rutile GeO2 (P42/mnm) with W on 2.08% of the Ge sites (7.5×10²⁰ cm⁻³), periodic array of neutral dopants, at the undoped r2SCAN lattice, site symmetry mmm, no spin-orbit coupling by TASK on r2SCAN geometries (remark: not checked against measurements; another form is close in energy, and other methods may prefer it) -> calculated mean energy of the second-lowest majority-spin W d level in the gap above the valence band edge 3.07 eV, calculated bottom of the second-lowest majority-spin W d level in the gap (above the valence band edge) 3.06 eV, calculated top of the second-lowest majority-spin W d level in the gap (above the valence band edge) 3.07 eV, filling of the second-lowest spin-majority W d state in the bandgap 100 %, share on W of the second-lowest majority-spin W d level in the gap 70 %